m-zirconium oxide, Ni atom occupying a Zr lattice site, charge -1, spin 1/2, about C1 symmetry, nucleus: Ni with 6 O at 1.86 to 2.19 Å, part of the defect and with the most spin by DD-PBE0 on HSE06 geometries (remark: not checked against measurements) -> quadrupole coupling eQVzz/h of ⁶¹Ni -32.5 MHz